Computed values

[rev-vdW-DF2] a-SiO2 terminated by OH at an areal density of 4.1 nm⁻², band of the Si-O stretch of OH bonded to Si (mixed with the bend of OH bonded to Si; the highest in wavenumber of 3 such; one mode per cell) at the reacting site after the step O-SiHCl2* + H2O → O-SiHCl(OH)* + HCl (earlier: SiHCl3 binds at O-H and loses Cl as HCl), computational cell 1.5 nm² in area (remark: not checked against measurements; one small patch, and a learned potential made the glass; the product may have lower forms): infrared intensity per cell for polarization perpendicular to the surface = 20 km/mol